Calculated properties

According to r2SCAN+rVV10, RhSiSe3Cl [P2_1/m] has an enthalpy of formation of -0.68 eV/atom.
According to DFT (r2SCAN), YGe3N5 [P2_12_12_1] has an E_hull (compound itself excluded from the hull) of 38 meV per atom.
At the PBE0 level, NiTeO4 [Pnc2] shows a mean atomic volume of 10.8 Å³/atom.
At the DFT (r2SCAN) level, LaAl4Si3 [P2_1/c] shows an enthalpy of formation of -0.21 eV/atom.
According to DFT (r2SCAN), Ag2OF2 [I-4m2] has an enthalpy of formation of -0.76 eV/atom.
According to hybrid DFT (HSE06), Hf9Zr5Ge2O32 [P-42m] has an enthalpy of formation of -3.36 eV/atom.
According to r2SCAN+rVV10, YMg3AsP2 [C2/m] has a calculated E_gap of 0.57 eV.
According to r2SCAN+U, CoPtGa2O6 [Pna2_1] has a crystallographic density Dx of 7.57 g/cm³ and an E_hull (compound itself excluded from the hull) of 62 meV per atom.